DFT results

## Sc2HfB6 in P6/mmm
r2SCAN results
lowest principal value of ρe-ph at 300 K from the r2SCAN functional: 8.40 μΩ-cm
maximum-to-minimum directional resistivity ratio from the r²SCAN functional: 1.52
Ziman resistivity ρe-ph at T = 77 K (r²SCAN): 0.45 μΩ-cm
phonon-limited (1/ρ)(dρ/dT) at T = 300 K: 0.538 % per K
electron transport lifetime τtr at 300 K (Drude model, r2SCAN): 19.7 fs
Drude plasma frequency calculated with r2SCAN: 5.12 eV